Computed values

Within r2SCAN+rVV10, the reaction H(g) → H(surface) on initially clean W(110) after adsorption of 1.2 H atoms per nm² (lateral cell area of 0.85 nm²) (remark: this method missed its lab check) is found to have an integral reaction energy at this coverage, averaged from zero coverage of -3.18 eV.
SiMe2(NMe2)2 adsorbed on Mo(110), with half a layer of O in threefold hollows (2×1) (associative (non-dissociative) adsorption at 0.89 nm⁻²) was studied in r2SCAN+rVV10, where its d_min(N_ads-Mo_surf) equals 2.35 angstrom, its d_min(Si_ads-O_surf) equals 1.91 angstrom, its maximum change in Si–N bond length upon adsorption equals 0.208 angstrom, its maximum change in C–N bond length upon adsorption equals 0.042 angstrom and its maximum change in Si–C bond length upon adsorption equals 0.034 angstrom.
Sb_Al in AlN (neutral charge state, defect density 1×10²⁰ cm⁻³) was studied in PBEsol (partly with r2SCAN force constants) + T-matrix and Boltzmann transport (remark: the same calculation in r2SCAN missed its lab check), where its average phonon-defect scattering rate at 2 THz equals 49 ns⁻¹, its average phonon-defect scattering rate at 3 THz equals 150 ns⁻¹, its average phonon-defect scattering rate at 4 THz equals 190 ns⁻¹, its average phonon-defect scattering rate at 6 THz equals 100 ns⁻¹, its average phonon-defect scattering rate at 8 THz equals 120 ns⁻¹ and its average phonon-defect scattering rate at 12 THz equals 120 ns⁻¹.
Within ωB97M-V//PBE0-D3(BJ), the gas-phase reaction B(NiPr2)3 → B(NHiPr)(NiPr2)2 + propene (remark: not checked against measurements) is found to have a heat of reaction at 298 K (ΔH, negative if exothermic) of 36.6 kJ mol⁻¹, a ΔG (298 K, 1 bar) of -31 kJ mol⁻¹, a ΔG (500 K, 1 bar) of -77 kJ mol⁻¹ and a ΔG (700 K, 1 bar) of -123 kJ mol⁻¹.